Calculations on a (110)-oriented surface of tetragonal Ca-Ag-Zn compound Ca5Ag4Zn [P4/mmm, tetragonal] (film 10.3 angstroms in thickness) with HSE06 yield a calculated band gap of 0.00 eV.